Compound	Space group	System	Theory	Remark	Result
GaPSSe3	P1, No. 1	+1.5% biaxial strain in the (001) plane, other dimensions held	GGA-PBEsol	-	E(ε) − E(0) 1.346 meV per atom; mean in-plane normal stress in the tension-positive convention 0.560 GPa
ZnRh2Nb	I4/mmm, No. 139	-	r²SCAN+D3(BJ)+SOC	-	formation energy per atom -0.60 eV atom⁻¹
Ni2CoAu3O6	C2/m, No. 12	-	HSE	not the ground state; doubtful	cell volume per atom 11.3 Å3/atom
PdCaO3	P6_3mc, No. 186	-	SevenNet-0 (machine-learned potential)	without LO-TO splitting	highest-frequency Γ mode without LO–TO splitting 656 1/cm
PbCu2O3	Cmmm	-	LDA	-	wavenumber of the lowest-lying optical phonon at the Brillouin zone centre (negative if imaginary) -89.23 1/cm
Au2Cu2SnSb	R3m	-	rev-vdW-DF2	-	cell volume per atom 20.3 Å3/atom
Mg2SrP2	P-3m1, No. 164	+0.8% uniaxial strain along [0001]	PET-MAD-S 1.6+D3(BJ) (machine-learned potential)	-	cell volume per atom 22.9 Å3/atom
zinc-blende BeSe	F-43m	+0.8% biaxial strain in the (110) plane	GGA-PBEsol	-	cell volume per atom 17.1 Å3/atom
Ba2AlGa3O8	P1	-	MACE-MPA-0 (machine-learned potential)	-	cell volume per atom 16.3 Å3/atom
CoCr3Nb2	R-3m, No. 166	-	GGA-PBEsol	-	wavenumber of the lowest-lying optical phonon at the Brillouin zone centre (negative if imaginary) 157.1 1/cm
TiAuB	Cmcm	on the lattice of TiCuB	HSE	-	DOS within ~0.2 eV of E_F 0.236 states/eV per atom
Al2ScN3	Imm2, No. 44	-	DSH	-	calculated E_g 4.48 eV
ordered Ta0.5Nb0.5Ni	P4/mmm, No. 123	-	HSE12s	-	DOS within ~0.2 eV of E_F 0.725 states/eV per atom
InScK2O4	P2/m, No. 10	-	MVS	-	electron effective mass 0.40 m_0
TaVIr6Al4	I4/mmm	+1.2% uniaxial strain along [001]	GGA-PBEsol	-	wavenumber of the lowest-lying optical phonon at the Brillouin zone centre (negative if imaginary) 87.58 1/cm
CdBe2S2Se	Imm2	-	PBEsol+U	doubtful	hole effective mass (harmonic mean over directions) 0.735 m_0